DFT results

gas-phase dissociation EtPO3H2 → CH2P(O)(OH)2 + CH3, parent molecule: ethylphosphonic acid by PBE0-D3(BJ)//ωB97X-D3(BJ) (remark: not checked against measurements) -> bond dissociation energy at 0 K 3.78 eV
gas-phase NbO(OH)$_2$ fragmentation yielding NbO(OH) and OH by PBE0-D3(BJ)//ωB97X-D3(BJ) (remark: not checked against measurements) -> bond dissociation energy at 0 K 5.20 eV
gas-phase dissociation SiMe2(NEtMe) → SiMe(NEtMe) + CH3 by CCSD(T)//ωB97X-D3(BJ) (remark: not checked against measurements) -> bond dissociation energy at 0 K 1.99 eV
gas-phase dissociation AlMe2(NEtMe) → AlMe2 + NEtMe by B2GP-PLYP-D3(BJ)//ωB97X-D3(BJ) (remark: not checked against measurements) -> bond dissociation energy at 0 K 4.04 eV
the gas-phase dissociation ZrMeCl3 → ZrMeCl2 + Cl by CCSD(T)//ωB97X-D3(BJ) (remark: not checked against measurements) -> bond dissociation energy at 0 K 5.12 eV
gas-phase dissociation AlMe(acac) → Al(acac) + CH3, acac: acetylacetonato by ωB97M-V//ωB97X-D3(BJ) (remark: not checked against measurements) -> bond dissociation energy at 0 K 1.76 eV
removal of one chlorine atom from an isolated CoCl$_2$(NH$_2$) molecule to leave CoCl(NH$_2$) by r²SCAN-D4//ωB97X-D3(BJ) (remark: not checked against measurements; an electronic state is unsure) -> bond dissociation energy at 0 K 2.87 eV
gas-phase dissociation SiEt(OMe)2 → SiEt(OMe) + OCH3 by ωB97M-V//ωB97X-D3(BJ) (remark: not checked against measurements) -> bond dissociation energy at 0 K 3.17 eV
gas-phase dissociation HfCp2F → HfCp2 + F by PBE0-D3(BJ)//ωB97X-D3(BJ) (remark: not checked against measurements; a ground state's spin is unsure) -> bond dissociation energy at 0 K 6.65 eV
reaction Fe(O$_2$CH)(g) → Fe(g) + O$_2$CH(g) by B2GP-PLYP-D3(BJ)//ωB97X-D3(BJ) (remark: not checked against measurements; a ground state's spin is unsure) -> bond dissociation energy at 0 K 3.82 eV
gas-phase FeF$_2$(CO)$_2$ fragmentation yielding FeF$_2$(CO) and CO by ωB97M-V//ωB97X-D3(BJ) (remark: not checked against measurements) -> bond dissociation energy at 0 K 0.44 eV
gas-phase dissociation SnMe2(vinyl) → SnMe2 + C2H3 by CCSD(T)//ωB97X-D3(BJ) (remark: not checked against measurements) -> bond dissociation energy at 0 K 2.01 eV